crystal	space group	case	theory	remark	result
MoSTe	-	2D form, +2% uniaxial strain along the shortest lattice vector	PBE	-	energy relative to the unstrained cell 3.670 meV/atom; uniaxial stress, positive in tension 1.803 N/m
VSe2	-	2D form, -1% uniaxial strain along the shortest lattice vector	PBEsol	not the ground state	energy relative to the unstrained cell 0.919 meV/atom; uniaxial stress, positive in tension -0.821 N/m
β-Si3N4	-	(10-10)-plane biaxial strain: -2.4%, cell clamped out of plane	MACE-MPA-0 (machine-learned potential)	-	energy relative to the unstrained cell 23.44 meV/atom; mean in-plane stress, positive in tension -15.61 GPa
SnZrS2Se2	Pm, no. 6	(100) biaxial strain, ε = +2.4%	PBE+D3(BJ)	-	energy relative to the unstrained cell 8.720 meV/atom; mean in-plane stress, positive in tension 2.248 GPa
tetragonal YOCl	P4/nmm, no. 129	+1.12% shear deformation between [001] and [100]	PET-MAD-S 1.6 (machine-learned potential)	-	energy relative to the unstrained cell 0.219 meV/atom; shear stress 0.368 GPa
HgMgSe2	Pm, no. 6	(001) biaxial strain, ε = -0.5%	PET-OMat-S+D3(BJ) (machine-learned potential)	-	energy relative to the unstrained cell 0.305 meV/atom; mean in-plane stress, positive in tension -0.358 GPa
zinc-blende InP	F-43m	-1.5% biaxial strain in the (001) plane	Vashishta (force field)	-	energy relative to the unstrained cell 3.472 meV/atom; mean in-plane stress, positive in tension -1.485 GPa
Ti2BiLiO6	R3, no. 146	(0001) biaxial strain, ε = -1.5%	PET-OMAD-S (machine-learned potential)	-	energy relative to the unstrained cell 4.356 meV/atom; mean in-plane stress, positive in tension -4.152 GPa
SnGe5N8	Pm, no. 6	(001)-plane biaxial strain: +2.4%, cell clamped out of plane	PBEsol	-	energy relative to the unstrained cell 15.51 meV/atom; mean in-plane stress, positive in tension 8.020 GPa
Co4WNb	F-43m, no. 216	[001] axis strained uniaxially by +1.5%	MACE-MPA-0 (machine-learned potential)	-	energy relative to the unstrained cell 1.816 meV/atom; uniaxial stress, positive in tension 3.115 GPa
GaS	-	2D form, +0.8% uniaxial strain along the shortest lattice vector	PBEsol	-	energy relative to the unstrained cell 0.324 meV/atom
WNbTe4	-	2D form, isotropic in-plane strain of +1%	PBE	-	energy relative to the unstrained cell 1.907 meV/atom; mean in-plane stress, positive in tension 0.760 N/m
BaCdAsF	P4/nmm	+1% uniaxial strain along [001]	MACE-MPA-0 (machine-learned potential)	-	energy relative to the unstrained cell 0.256 meV/atom; uniaxial stress, positive in tension 0.338 GPa
Hg2Cd2STe3	Pm, no. 6	(100) biaxial strain, ε = -2.4%	PBE+D3(BJ)	-	energy relative to the unstrained cell 4.450 meV/atom; mean in-plane stress, positive in tension -0.895 GPa
Ga2In6Te3Se5	Pm, no. 6	(001)-plane biaxial strain: +2%, cell clamped out of plane	MACE-MPA-0+D3(BJ) (machine-learned potential)	-	energy relative to the unstrained cell 5.684 meV/atom; mean in-plane stress, positive in tension 1.423 GPa
GaIn3Te2Se2	P3m1, no. 156	uniaxial [1-100] strain of -4.5%, laterally clamped	r2SCAN+rVV10	-	energy relative to the unstrained cell 14.44 meV/atom; uniaxial stress, positive in tension -3.395 GPa